compound & symmetry & case & functional & distance from the Cl atom to its nearest neighbour, O (charge +3) [Å] & distance from the Cl atom to its nearest neighbour, O (charge +1) [Å] & distance from the Cl atom to its nearest neighbour, In (charge -1) [Å] \\
\hline
bixbyite In2O3 & Ia-3 & interstitial Cl & DD-RSH-CAM & 1.55 & 1.80 & 2.45 \\